Computed values

According to r2SCAN+rVV10, the reaction O-SiH2I* + NH3 → O-SiH2(NH2)* + HI (co-reactant's ligand exchange; following O-H* + SiH2I2 → O-SiH2I* + HI; the grafted Si is bonded to one O of the surface) on α-cristobalite SiO2(101) with 4.9 single silanols per nm² (1.63 nm² cell) (remark: this method missed its lab check on barriers; a lower path may exist; the saddle covers only part of the step) has an E<sub>a</sub> from the adsorbed state of 0.58 eV, a saddle-point energy relative to the separated reactants of -0.12 eV, an E<sub>a</sub>,rev (from an intermediate) of 0.54 eV and an overall energy barrier including desorption (largest rise from any state to a later one) of 0.74 eV. According to r2SCAN+rVV10, the reaction Si2H6(g) → Si2H5* + H* (dissociative adsorption; Si2H5 goes to the Si rest atom and H to the Si adatom) at an adatom and the nearest rest atom (bare Si and bare Si) on 2×2 adatom structure of clean Si(111) (cell cross-section 1.54 nm² parallel to the surface) (remark: this method missed its lab check on barriers; a lower path may exist) has an E<sub>a</sub> from the adsorbed state of 0.63 eV, a saddle-point energy relative to the separated reactants of 0.27 eV, a reverse activation energy of 2.35 eV and a max(E<sub>j</sub> − E<sub>i</sub>) over all states i and later states j of the reaction path of 0.63 eV. According to rev-vdW-DF2 on r2SCAN+rVV10 geometries, the reaction Si-C + HBr → Si-Br + H-C of one molecule with one Si-C bond in amorphous SiCN:H with a hydrogen content of 39 at.% (simulation cell Si<sub>36</sub>N<sub>22</sub>C<sub>28</sub>H<sub>54</sub>) (via the lowest-energy TS located among the bonds studied) (remark: barely checked against measurements; the glass is a bond-switching model; probably about 0.2 eV too low, to judge by coupled cluster on molecules; the molecule may have easier ways to react) has an activation energy relative to the molecule's lowest-energy state next to the bond of 0.34 eV. At the HSE06-D3(BJ)//r2SCAN+rVV10 with a ωB97M-V cluster correction level, the reaction SbH3(g) → SbH2* + H* (dissociative adsorption) at two bonded surface atoms (bare Ge and bare Ge) on otherwise H-saturated Ge(110) (cell cross-section 1.36 nm² parallel to the surface) (remark: r2SCAN+rVV10 missed its lab check on barriers) shows an E<sub>a</sub> from the adsorbed state of 0.88 eV, a saddle-point energy relative to the separated reactants of 0.07 eV and a reverse activation energy of 2.29 eV.